Calculated properties

Sc₂CuAgSn₂S₆ [Cm, monoclinic] by r²SCAN -> volume per atom 21.7 Å^3/atom
RaBe2AsP [Cmcm] by PET-MAD-S 1.6 (machine-learned potential) -> volume per atom 20.1 Å^3/atom